Computed values

transition-state theory on rev-vdW-DF2//r2SCAN+rVV10 (no better than guessing on published processes) run on bare TiN(100) substrate compared with an amorphous Si₃N₄ substrate exposing 4.3 NH₂ and 4.3 NH sites per nm², initial uptake of bis(ethylcyclopentadienyl)ruthenium after the inhibitor CF3COOH (100 Pa; a full layer wherever it stays), precursor pressure at the surface 10 Pa (remark: this method missed its lab check on sticking probabilities; first steps on ideal surfaces, not a film's selectivity; one patch of a glass that a learned potential made; the slab has a lower form; this approach missed its lab check on selectivity; uptake on Si3N4 may be too high; uptake on TiN(100) may be too low) finished: log10 of the uptake rate on TiN(100) over that on Si3N4 (150 °C) = -2.0, log10 of the uptake rate on TiN(100) over that on Si3N4 (250 °C) = -1.5, log10 of the uptake rate on TiN(100) over that on Si3N4 (350 °C) = -1.2